Calculated properties

compound & case & method & remark & result \\
\hline
a-InGaO (In:Ga = 1:1) & O atom (bonded to 1 In and 2 Ga at 1.87 to 2.16 Å), melt-quench model no. 5, without defects & r2SCAN with semicore states & such values missed their lab check; a learned potential made the glass & nuclear quadrupole coupling constant C_Q of ¹⁷O 5.71 MHz \\
amorphous In-Ga-Zn oxide (In:Ga:Zn = 2:1:2) & O atom (bonded to 1 In and 3 Zn; 3.00 Å from the defect) at an O vacancy holding one H (charge -1; as H on metal; the missing O was bonded to 2 In and 2 Zn; nearest metals In at 2.0 Å, Zn at 2.0 Å, In at 2.1 Å, Zn at 2.3 Å and Ga at 3.4 Å) & LAK on r2SCAN geometries & such values missed their lab check; a learned potential made the glass; it may ionize in a larger cell; metals trap two of the electrons, and in HSE06 such forms are almost never as stable as charge +1 & nuclear quadrupole coupling constant C_Q of ¹⁷O 1.28 MHz \\
amorphous multicomponent oxide with In, Ga and Zn cations in a mole ratio of 2:1:3 & O atom (bonded to 1 In, 1 Ga and 2 Zn; to 1 In, 1 Ga and 1 Zn without the defect; 3.83 Å from the defect) at an O vacancy (charge +2; the missing O was bonded to 2 Ga and 1 Zn; nearest metals Ga at 1.4 Å, Zn at 2.2 Å, Ga at 2.5 Å, Zn at 2.7 Å and Zn at 2.8 Å) & r2SCAN & such values missed their lab check; a learned potential made the glass; includes a lasting rearrangement of the glass; the sign means little, as η is near 1 & nuclear quadrupole coupling constant C_Q of ¹⁷O 3.13 MHz; electric-field-gradient (EFG) asymmetry η 0.95 \\
a-InGaO (In:Ga = 2:1) & O atom (bonded to 2 In and 1 Ga at 1.81 to 2.17 Å), melt-quench model no. 6, without defects & LAK on r2SCAN geometries & such values missed their lab check; a learned potential made the glass & nuclear quadrupole coupling constant C_Q of ¹⁷O 5.58 MHz \\
a-GaZnO (Ga:Zn = 2:1) & O atom (bonded to 2 Ga and 1 Zn; 3.11 Å from the defect) at an O vacancy with one H 4.1 Å away (charge -1; as H on metal; the missing O was bonded to 2 Ga and 1 Zn; the metals nearest to the vacant site are Zn at 1.3 Å, Ga at 1.4 Å, Ga at 2.5 Å, Ga at 3.3 Å and Ga at 3.7 Å) & HSE06 on r2SCAN geometries & such values missed their lab check; a learned potential made the glass; metals trap two of the electrons; includes a lasting rearrangement of the glass & nuclear quadrupole coupling constant C_Q of ¹⁷O 5.60 MHz \\
amorphous multicomponent oxide with In, Ga and Zn cations in a mole ratio of 1:3:2 & O atom (bonded to 1 Ga and 2 Zn; 1.85 Å from the defect) at interstitial H (charge +1; as a hydroxyl; nearest metals Zn at 2.2 Å, Zn at 2.4 Å, In at 2.6 Å, Zn at 2.6 Å and Ga at 2.9 Å) & LAK on r2SCAN geometries & such values missed their lab check; a learned potential made the glass & nuclear quadrupole coupling constant C_Q of ¹⁷O 5.19 MHz \\
amorphous multicomponent oxide with In, Ga and Zn cations in a mole ratio of 1:1:2 & O atom (bonded to 2 Ga and 1 Zn at 1.85 to 2.00 Å), melt-quench model no. 8, without defects & r2SCAN with semicore states & such values missed their lab check; a learned potential made the glass & nuclear quadrupole coupling constant C_Q of ¹⁷O 4.63 MHz \\
amorphous Ga-Zn oxide (Ga:Zn = 1:1) & O atom (bonded to 2 Ga and 1 Zn at 1.85 to 1.97 Å), defect-free, quenched sample 6 & LAK on r2SCAN geometries & such values missed their lab check; a learned potential made the glass & nuclear quadrupole coupling constant C_Q of ¹⁷O 4.16 MHz \\
amorphous multicomponent oxide with In, Ga and Zn cations in a mole ratio of 10:1:1 & O atom (bonded to 2 In, 1 Ga and 1 Zn; 3.29 Å from the defect) at an O vacancy holding one H (charge +1; as H on metal; the missing O was bonded to 3 In and 1 Ga; nearest metals Ga at 1.8 Å, In at 2.2 Å, In at 2.5 Å, In at 2.8 Å and In at 3.6 Å) & HSE06 on r2SCAN geometries & such values missed their lab check; a learned potential made the glass; the structure isn't a minimum in HSE06 & nuclear quadrupole coupling constant C_Q of ¹⁷O 2.12 MHz \\
amorphous InGaZnO4 quenched at 3 K/ps & O atom (bonded to 2 In, 1 Ga and 1 Zn at 1.86 to 2.30 Å), melt-quench model no. 6, without defects & LAK on r2SCAN geometries & such values missed their lab check; a learned potential made the glass & nuclear quadrupole coupling constant C_Q of ¹⁷O -2.96 MHz \\
amorphous multicomponent oxide with In, Ga and Zn cations in a mole ratio of 5:1:6 & O atom (bonded to 2 In and 2 Zn at 2.06 to 2.20 Å), melt-quench model no. 5, without defects & r2SCAN with semicore states & such values missed their lab check; a learned potential made the glass & nuclear quadrupole coupling constant C_Q of ¹⁷O 4.96 MHz \\
a-InGaO (In:Ga = 1:5) & O atom (bonded to 1 In and 2 Ga; 3.88 Å from the defect) at an O vacancy (charge +2; the missing O was bonded to 3 Ga; nearest metals Ga at 1.8 Å, Ga at 2.0 Å, Ga at 2.3 Å, Ga at 2.5 Å and Ga at 3.2 Å) & r2SCAN & such values missed their lab check; a learned potential made the glass; includes a lasting rearrangement of the glass & nuclear quadrupole coupling constant C_Q of ¹⁷O 4.32 MHz; electric-field-gradient (EFG) asymmetry η 0.15 \\
a-GaZnO (Ga:Zn = 5:1) & O atom (bonded to 3 Ga; 2.35 Å from the defect) at interstitial H (charge -1; as a hydroxyl; nearest metals Ga at 2.4 Å, Ga at 2.5 Å, Ga at 2.6 Å, Ga at 3.1 Å and Ga at 3.2 Å) & r2SCAN & such values missed their lab check; a learned potential made the glass; metals trap two of the electrons; includes a lasting rearrangement of the glass & nuclear quadrupole coupling constant C_Q of ¹⁷O 5.85 MHz; electric-field-gradient (EFG) asymmetry η 0.39 \\
amorphous multicomponent oxide with In, Ga and Zn cations in a mole ratio of 3:1:2 & O atom (bonded to 1 In and 2 Ga; 3.57 Å from the defect) at an O vacancy holding two H (charge +2; as one H on metal and a hydroxyl; the missing O was bonded to 1 In and 2 Zn; nearest metals Zn at 1.9 Å, Zn at 2.0 Å, In at 2.1 Å, In at 3.3 Å and Ga at 3.4 Å) & HSE06 on r2SCAN geometries & such values missed their lab check; a learned potential made the glass & nuclear quadrupole coupling constant C_Q of ¹⁷O 4.40 MHz \\
amorphous In-Ga-Zn oxide (In:Ga:Zn = 1:2:1) & O atom (bonded to 2 In and 1 Ga; 3.41 Å from the defect) at an O vacancy holding two H (charge +2; as one H on metal and a hydroxyl; the missing O was bonded to 2 In, 1 Ga and 1 Zn; nearest metals Zn at 2.0 Å, In at 2.2 Å, In at 2.3 Å, Ga at 2.5 Å and In at 3.4 Å) & HSE06 on r2SCAN geometries & such values missed their lab check; a learned potential made the glass & nuclear quadrupole coupling constant C_Q of ¹⁷O 5.01 MHz \\
a-InZnO (In:Zn = 1:1) & O atom (bonded to 3 In and 1 Zn; to 3 In without the defect; 3.56 Å from the defect) at an O vacancy (charge +2; the missing O was bonded to 4 In; nearest metals In at 1.7 Å, In at 2.5 Å, In at 2.7 Å, In at 2.7 Å and Zn at 3.5 Å) & r2SCAN & such values missed their lab check; a learned potential made the glass; the structure isn't a minimum in HSE06 & nuclear quadrupole coupling constant C_Q of ¹⁷O 2.36 MHz; electric-field-gradient (EFG) asymmetry η 0.76 \\
amorphous multicomponent oxide with In, Ga and Zn cations in a mole ratio of 3:1:1 & O atom (bonded to 3 In and 1 Ga; 3.90 Å from the defect) at interstitial H (charge +1; as a hydroxyl; nearest metals Zn at 2.3 Å, In at 2.6 Å, In at 2.6 Å, In at 2.6 Å and In at 3.0 Å) & r2SCAN & such values missed their lab check; a learned potential made the glass; the structure isn't a minimum in HSE06; includes a lasting rearrangement of the glass & nuclear quadrupole coupling constant C_Q of ¹⁷O 2.62 MHz; electric-field-gradient (EFG) asymmetry η 0.57 \\
amorphous In-Zn oxide (In:Zn = 2:1) & O atom (bonded to 3 In and 1 Zn; 2.74 Å from the defect) at an O vacancy holding two H (charge 0; as two H on metals; the missing O was bonded to 3 In and 1 Zn; nearest metals In at 2.0 Å, In at 2.1 Å, In at 2.4 Å, Zn at 2.7 Å and In at 3.3 Å) & r2SCAN & such values missed their lab check; a learned potential made the glass & nuclear quadrupole coupling constant C_Q of ¹⁷O 2.06 MHz; electric-field-gradient (EFG) asymmetry η 0.27 \\
amorphous multicomponent oxide with In, Ga and Zn cations in a mole ratio of 2:3:1 & O atom (bonded to 2 In and 1 Ga; 2.79 Å from the defect) at interstitial H (charge -1; as H on metal; nearest metals In at 1.9 Å, In at 2.0 Å, Ga at 2.7 Å, In at 3.1 Å and Zn at 3.2 Å) & r2SCAN & such values missed their lab check; a learned potential made the glass; usually not the lowest form at this charge; includes a lasting rearrangement of the glass & nuclear quadrupole coupling constant C_Q of ¹⁷O 5.33 MHz; electric-field-gradient (EFG) asymmetry η 0.19 \\
a-InGaO (In:Ga = 3:1) & O atom (bonded to 2 In and 1 Ga at 1.82 to 2.15 Å), melt-quench model no. 7, without defects & r2SCAN with semicore states & such values missed their lab check; a learned potential made the glass; the sign means little, as η is near 1 & nuclear quadrupole coupling constant C_Q of ¹⁷O -3.46 MHz \\
a-InGaO (In:Ga = 1:2) & O atom (bonded to 2 In and 2 Ga; 3.26 Å from the defect) at an O vacancy (charge 0; the missing O was bonded to 1 In and 2 Ga; nearest metals Ga at 1.5 Å, In at 1.9 Å, Ga at 2.4 Å, In at 3.2 Å and Ga at 3.6 Å) & r2SCAN & such values missed their lab check; a learned potential made the glass & nuclear quadrupole coupling constant C_Q of ¹⁷O 3.23 MHz; electric-field-gradient (EFG) asymmetry η 0.80 \\
a-InZnO (In:Zn = 1:5) & O atom (bonded to 1 In and 2 Zn; to 1 In and 3 Zn without the defect; 1.50 Å from the defect) at an O vacancy holding two H (charge +2; as one H on metal and a hydroxyl; the missing O was bonded to 4 Zn; nearest metals Zn at 1.7 Å, Zn at 2.0 Å, Zn at 2.2 Å, Zn at 2.6 Å and In at 3.1 Å) & HSE06 on r2SCAN geometries & such values missed their lab check; a learned potential made the glass; includes a lasting rearrangement of the glass & nuclear quadrupole coupling constant C_Q of ¹⁷O 2.37 MHz \\
a-InZnO (In:Zn = 1:2) & O atom (bonded to 4 Zn; 3.66 Å from the defect) at an O vacancy holding one H (charge +1; as H on metal; the missing O was bonded to 4 Zn; nearest metals Zn at 1.8 Å, Zn at 1.8 Å, Zn at 2.0 Å, Zn at 2.4 Å and Zn at 3.1 Å) & r2SCAN & such values missed their lab check; a learned potential made the glass & nuclear quadrupole coupling constant C_Q of ¹⁷O 2.61 MHz; electric-field-gradient (EFG) asymmetry η 0.68 \\
a-GaZnO (Ga:Zn = 1:2) & O atom (bonded to 1 Ga and 2 Zn; 3.16 Å from the defect) at interstitial H (charge -1; as a hydroxyl; nearest metals Ga at 2.4 Å, Zn at 2.5 Å, Zn at 2.5 Å, Zn at 2.7 Å and Zn at 2.7 Å) & r2SCAN & such values missed their lab check; a learned potential made the glass; metals trap two of the electrons, and in HSE06 such forms are almost never as stable as charge +1; includes a lasting rearrangement of the glass & nuclear quadrupole coupling constant C_Q of ¹⁷O 4.94 MHz; electric-field-gradient (EFG) asymmetry η 0.31 \\
amorphous In2O3 & O atom (bonded to 4 In at 2.10 to 2.28 Å), melt-quench model no. 7, without defects & r2SCAN with semicore states & such values missed their lab check; a learned potential made the glass & nuclear quadrupole coupling constant C_Q of ¹⁷O -1.69 MHz \\
amorphous Ga2O3 & O atom (neighbours Ga at 1.77 Å (which has 4 O), Ga at 1.83 Å (4 O), Ga at 2.19 Å (6 O); 3.29 Å from the defect) at an O vacancy holding one H (charge +1; as H on metal; the missing O was bonded to 3 Ga; nearest metals Ga at 1.7 Å, Ga at 1.9 Å, Ga at 2.8 Å, Ga at 2.9 Å and Ga at 3.2 Å) & LAK on r2SCAN geometries & such values missed their lab check; a learned potential made the glass & nuclear quadrupole coupling constant C_Q of ¹⁷O 4.94 MHz; electric-field-gradient (EFG) asymmetry η 0.80 \\
a-InZnO (In:Zn = 5:1) & O atom (bonded to 3 In and 1 Zn; 3.98 Å from the defect) (the higher in coupling of 2 such) at interstitial H (charge +1; as a hydroxyl; nearest metals In at 2.6 Å, In at 2.7 Å, In at 2.7 Å, In at 2.8 Å and In at 2.8 Å) & LAK on r2SCAN geometries & such values missed their lab check; a learned potential made the glass & nuclear quadrupole coupling constant C_Q of ¹⁷O 3.86 MHz \\
amorphous multicomponent oxide with In, Ga and Zn cations in a mole ratio of 1:4:1 & O atom (bonded to 1 In and 2 Ga; 2.51 Å from the defect) at an O vacancy holding two H (charge 0; as two H on metals; the missing O was bonded to 2 Ga and 1 Zn; nearest metals Ga at 1.8 Å, Ga at 2.4 Å, Zn at 2.6 Å, Ga at 3.0 Å and Ga at 3.6 Å) & r2SCAN & such values missed their lab check; a learned potential made the glass; includes a lasting rearrangement of the glass & nuclear quadrupole coupling constant C_Q of ¹⁷O 4.81 MHz; electric-field-gradient (EFG) asymmetry η 0.68 \\
amorphous In-Ga-Zn oxide (In:Ga:Zn = 1:3:6) & O atom (bonded to 1 Ga and 2 Zn; 2.81 Å from the defect) at interstitial H (charge -1; as H on metal; nearest metals Zn at 1.6 Å, Zn at 1.8 Å, Ga at 2.5 Å, Zn at 3.1 Å and Zn at 3.3 Å) & r2SCAN & such values missed their lab check; a learned potential made the glass; usually not the lowest form at this charge & nuclear quadrupole coupling constant C_Q of ¹⁷O -5.19 MHz; electric-field-gradient (EFG) asymmetry η 0.78 \\